First-principles data

- ordered InSb₀.₅P₀.₅ (P4̄m2): GGA-PBE energy relative to the composition-weighted average of InP and InSb in their F4̄3m forms 51.71 meV/atom